DFT results

(001)-(2×1) surface of Si0.5Ge0.5 strained to silicon (−2.0%), hydrogen-terminated away from the reaction site, reaction Ge2H6(g) → GeH3* + GeH3* (dissociative adsorption) at the two atoms of one dimer (bare Ge and bare Ge), periodic surface cell, 2.36 nm² by transition-state theory on r2SCAN+rVV10 (remark: this method missed its lab check on barriers; one random arrangement of the alloy) → common logarithm of the barrier-crossing frequency per free site, in s⁻¹, from the gas at 1 Torr and 400 °C -2.2, common logarithm of the barrier-crossing frequency per free site, in s⁻¹, from the gas at 1 Torr and 600 °C -1.3, common logarithm of the barrier-crossing frequency per free site, in s⁻¹, from the gas at 1 Torr and 800 °C -0.7, common logarithm of the barrier-crossing frequency per free site, in s⁻¹, from the gas at 1 Torr and 1000 °C -0.3, log10 of the surface reaction rate constant in s⁻¹, starting from the adsorbed state, at 400 °C 5.4, log10 of the surface reaction rate constant in s⁻¹, starting from the adsorbed state, at 600 °C 7.0
outward diffusion of H at the Cu(111) surface, the most weakly bound atom of an adsorbed layer of 9.9 H atoms/nm² (5 per cell), with the others left on the surface, from its most stable site 2.15 to 4.3 Å deep to that up to 2.15 Å deep, no tunneling by r2SCAN+rVV10 + harmonic transition-state theory on rescaled rev-vdW-DF2 geometries and vibrations (remark: not checked against measurements) → log10 k (k in s⁻¹) at 200 °C 8.6, log10 k (k in s⁻¹) at 300 °C 9.4, log10 k (k in s⁻¹) at 400 °C 9.9
gas-phase dissociative ionization e⁻ + Hmmp → (CH3)2COH⁺ + CH2OMe + 2 e⁻, parent molecule: 1-methoxy-2-methyl-2-propanol by CCSD(T)//ωB97X-D3(BJ) → 0 K thermochemical limit for the reaction 9.79 eV
PH3 on the hydroxylated (111) surface of cubic bixbyite In2O3, 3.4 bridging OH nm⁻², 0.56 intact molecules per nm² by r2SCAN+rVV10 (remark: not checked against measurements) → energy of adsorption, negative when adsorption is favorable -0.64 eV
pristine (0001) facet of α-phase Al2O3, surface Al atom (bonded to 5 O; 1.5 Å below the adsorbate-free surface's top heavy atom) beside reacted SiMe3(OH) (split into C2H7OSi (on Al and O) and CH3 (on Al)), θ = 0.73 nm⁻² by r2SCAN on r2SCAN+rVV10 geometries (remark: other products may be lower) → initial-state Bader charge of Al (no core hole) 2.50 e, Bader charge on core-ionised Al, counting the hole's positive charge 2.95 e
decomposition of adsorbed CHCO to adsorbed CH and adsorbed CO on the Pt(111) surface by RPBE//rev-vdW-DF2 → activation barrier relative to the adsorbed reactant 0.76 eV
gaseous triphenylbismuth (BiPh3), Bi atom (bonded to 3 C), isolated molecule by RPBE ΔSCF on r2SCAN+rVV10 geometries (remark: its lab check passed, but lacked some of these elements) → core-level Bi 4f7/2 binding-energy shift (relative to Bi bonded to 3 C in gaseous BiMe3) -0.28 eV
Σ83 (735)[11-2] symmetric tilt grain boundary in rock-salt TaC by DFT (r2SCAN) (remark: not checked against measurements) → grain boundary formation energy 2.445 J/m², interfacial excess volume per unit area 0.34 Å
gas-phase dissociative electron attachment e⁻ + S(OH)(OiPr) → S(OiPr)⁻ + OH by PBE0-D3(BJ)//ωB97X-D3(BJ) (remark: not checked against measurements) → 0 K thermochemical limit for the reaction 1.48 eV
Hf0.5Zr0.5O2 in the polar orthorhombic (Pca2₁) phase with anion-site N (3.12%) and compensating vacancies on 1.56% of the O sites, (001) film, biaxial strain ε = +2%, one quasi-random cation arrangement in a Hf16Zr16O61N2 cell by r2SCAN+rVV10 → volume per cation 34.56 Å^3, average anion off-centring along the polar direction, relative to the fluorite sites 0.255 Å, half the trace of the in-plane stress tensor (tensile positive) 8.4 GPa
H_O in a-InGaO (In:Ga = 3:1), averaged over 10 sites coordinated by 3 In and 1 Ga, E_F at the CBM, referenced to ½O2 and ½H2 by hybrid DFT (HSE06) (remark: a learned potential made the glass; not checked against measurements) → E^f (q = +1) 3.07 eV
gas-phase dissociation SnMe3(CH2tBu) → SnMe3 + CH2tBu by B2GP-PLYP-D3(BJ)//ωB97X-D3(BJ) (remark: not checked against measurements) → bond dissociation energy (BDE) at 0 K 2.88 eV
adsorbed SiCl2OH on Si-terminated tetragonal WSi2(112) by rev-vdW-DF2 (remark: this method missed its lab check; some starts fell apart, so it may be short-lived) → ΔE_form (ref. H2O(g), SiH4(g), HCl(g), H2(g)) -3.61 eV
gaseous MoI, name: molybdenum monoiodide by PBE0-D3(BJ)//ωB97X-D3(BJ) (remark: not checked against measurements; includes a large, rough spin-orbit shift) → first vertical ionization energy 7.96 eV, adiabatic ionization potential 7.83 eV
rhombohedral BaTiO3, point defect H_O by DFT (r2SCAN) (remark: this charge state isn't settled) → nearest-neighbour distance d_NN of H (neighbour: Ti), charge 0 2.07 Å, H off-site displacement, q = 0 0.01 Å
amorphous In-Ga-Zn oxide (In:Ga:Zn = 5:1:6), O atom (bonded to 1 In and 3 Zn at 1.92 to 2.47 Å), defect-free, quenched sample 3 by LAK on r2SCAN geometries (remark: such values missed their lab check; a learned potential made the glass) → ¹⁷O quadrupolar coupling constant C_Q 3.48 MHz
hydroxylated m-HfO2(001) (7.6 bridging OH nm⁻²) after exchange of 1.9 OH nm⁻² for F, 1.05 nm^2 surface supercell by r2SCAN+rVV10 → Q_Bader (mean) of added F bound to 2 Hf -0.77 e, d(F-Hf), mean for added F bonded to 2 Hf 2.132 Å
dissociative electron capture by gaseous NClBr2 to give NClBr + Br⁻ by B2GP-PLYP-D3(BJ)//ωB97X-D3(BJ) (remark: not checked against measurements) → 0 K thermochemical limit for the reaction -2.15 eV
amorphous TiO2 with 4.1 OH per nm², reaction [C5H5N]H* + Hf(NMe2)4 → [C5H5N]Hf(NMe2)3* + HNMe2 (Hf(NMe2)4 = tetrakis(dimethylamido)hafnium) at a full inhibitor layer of pyridine (bound by pyridine + H* → C5H6N*; 1.4 per nm²), less one molecule per cell,, 1.46 nm² cell, gas at 10 Pa by transition-state theory on r2SCAN+rVV10 (remark: not checked against measurements; a higher saddle may lie on the way; a product has no bond to the surface, and might desorb; from a constrained structure, not a true saddle; one patch of a glass that a learned potential made; with estimated vibrations) → log10 of the net rate per site in s⁻¹ at 150 °C, ignoring competing reactions -2.6, log10 of the net rate per site in s⁻¹ at 250 °C, ignoring competing reactions 0.5, log10 of the net rate per site in s⁻¹ at 350 °C, ignoring competing reactions 1.6
Rh2Si [Pnma], rhodium–silicon divacancy by DFT (r2SCAN) (remark: not checked against measurements) → binding energy of the complex (Si vacancy and Rh vacancy, > 0 is attractive) 0.12 eV
short-circuited TaN(111)/Al0.67Sc0.33N(0001)/TaN(111) capacitor with a wurtzite film and N-terminated electrodes, 8 cation planes in the film, cation-ordered with zigzag chains of the minority species, lattice mismatch taken up by straining the rock-salt TaN, sharp-interface monodomain model by LDA on r2SCAN+rVV10 geometries (remark: the same calculation in r2SCAN+rVV10 missed its lab check; the electrode is strained by up to 5.4%; an electrode reconstructed; includes any change in the interface's bonding) → Φ_n(P away from electrode) − Φ_n(P toward electrode) 0.07 eV
the gas-phase dissociative ionization e⁻ + GeMe3I → GeMe2I⁺ + CH3 + 2 e⁻ by CCSD(T)//ωB97X-D3(BJ) (remark: not checked against measurements) → 0 K thermochemical limit for the reaction 10.16 eV
isolated neutral Sc–Os diatomic system, lowest state identified, negative values mean the osmium end is negative by scalar-relativistic r2SCAN → μ at 0.3 Å separation -0.51 D, μ at 0.35 Å separation 2.92 D, μ at 0.4 Å separation 1.78 D, μ at 0.45 Å separation -0.67 D, μ at 0.5 Å separation -1.08 D, μ at 0.6 Å separation -1.10 D
gaseous VCl3(SMe), name: trichloro(methanethiolato)vanadium by ωB97M-V//ωB97X-D3(BJ) (remark: not checked against measurements; far from the other functionals) → EA_adiab 3.70 eV
Br-covered Ge(001)-2×1, reaction H2(g) + Br* → H* + HBr(g) (exchange with a surface group; the two bonds swap partners) at a surface Ge atom, periodic surface cell, 2.56 nm² by rev-vdW-DF2//r2SCAN+rVV10 (remark: not checked against measurements) → activation energy with respect to the adsorbed reactant 1.75 eV, ΔE‡ measured from the infinitely separated reactants 1.72 eV, reverse barrier height with respect to the products in their adsorbed state 1.17 eV
gaseous Mo(OH)2, name: dihydroxomolybdenum by binary-encounter-Bethe (BEB) theory on Hartree-Fock orbitals with an ωB97M-V threshold (remark: not checked against measurements; Hartree-Fock's electronic state may differ from DFT's) → total electron-impact ionization cross section Q_ion(50 eV) 7.83 Å², total electron-impact ionization cross section Q_ion(70 eV) 8.46 Å², total electron-impact ionization cross section Q_ion(100 eV) 8.47 Å², total electron-impact ionization cross section Q_ion(200 eV) 7.08 Å², total electron-impact ionization cross section Q_ion(500 eV) 4.35 Å², total electron-impact ionization cross section Q_ion(1000 eV) 2.69 Å²
β-Ga2O3, point defect Rh_Ga, global-minimum configuration found for each charge state by hybrid DFT (HSE06) (remark: the supercell may bias an open shell's anisotropy; not checked against measurements) → formation enthalpy change ΔH_f of the defect (q = +1, E_F = E_VBM) at -1.5% hydrostatic volumetric strain 20 meV, formation enthalpy change ΔH_f of the defect (q = +1, E_F = E_VBM) at +1.5% hydrostatic volumetric strain -19 meV, formation enthalpy change of the defect in charge state +1 with -2% equibiaxial strain in the (001) plane, Fermi energy at the valence-band edge 28 meV, formation enthalpy change of the defect in charge state +1 with +2% equibiaxial strain in the (001) plane, Fermi energy at the valence-band edge 56 meV, formation energy change ΔE_form at the VBM for defect charge +1 (uniaxial stress ∥ [100], -1% strain) -10 meV, formation energy change ΔE_form at the VBM for defect charge +1 (uniaxial stress ∥ [100], +1% strain) 12 meV
free sheet of graphene, one impact of a neutral 25 eV Ar atom, incident along the normal, on a line that passes 1.10 Å from C at the top and 1.11 Å from C at the top, slab at 0 K by r2SCAN molecular dynamics (remark: not checked against measurements; one trajectory, not a mean) → number of broken bonds remaining in the slab 0.00
Si2Cl6 on an initially clean, non-crystalline InGaZnO4 surface, 0.86 intact molecules per nm² by r2SCAN+rVV10 (remark: one small patch, and a learned potential made the glass; at best metastable, as a reacted form is lower in r2SCAN+rVV10) → E_def(surface) 0.88 eV, adsorbate strain energy (distortion/interaction analysis) 3.11 eV, adsorbate-surface interaction energy E_int at the adsorbed geometry -5.99 eV, change in nonlocal dispersion energy on adsorption -0.64 eV
V_O near the a-Al2O3/a-InGaZnO4 interface, 5.1 Å into the amorphous Al2O3 from interface 2, total charge +2, reaction: H in the O vacancy + H on a nearby anion → the vacancy + H2 by hybrid DFT (HSE06) (remark: one path at one site in one model; not checked against measurements) → energy barrier from the initial state to the transition state 1.05 eV
cristobalite-like GeSe2 [I-42d], point defect Cl_Se by DD-RSH-CAM (remark: a charge may not be stable; this method missed its lab check on levels) → full width at half maximum of the emission band at 300 K for hole capture at charge 0 0.52 eV
clean (111) surface of iridium, surface Ir atom (bonded to 9 Ir, and to N and Ti of the adsorbate; 0.2 Å above the adsorbate-free surface's top heavy atom) beside intact adsorbed Ti(NMe2)4, θ = 0.98 nm⁻² by RPBE ΔSCF on r2SCAN+rVV10 geometries (remark: its lab check passed, but had no case like this) → iridium 4f7/2 electron binding energy below the Fermi level after calibration against a single experimental peak 60.66 eV, Ir 4f7/2 chemical shift referenced to the substrate's own Ir 4f7/2 line -0.15 eV